Within HSE03, an orthorhombic ordered Pt$_{3}$Ge$_{1.5}$Si$_{0.5}$(010) slab in Amm2 (3.5 Å thick layer) is found to have an electron affinity of 4.72 eV.